Computed values

| formula | symmetry | system | functional | computed band gap E_g [eV] |
|---|---|---|---|---|
| NbSe4Te2V2 | P3m1, #156 | same cell size and shape as NbMo2Se4Te2 | r²SCAN+D3(BJ) | 0.00 |
| ordered In0.75Ga0.25Se | P3m1, #156 | uniaxial [11-20] strain of -1.6% | PBE0@PBE | 1.81 |
| Hg2Mg4S3Se3 | P3m1, #156 | - | DFT-HSE06 | 1.81 |
| Ga2AlP3 | Cm | Cm order with 39% unlike pairs | PBEsol+D3(BJ) | 1.50 |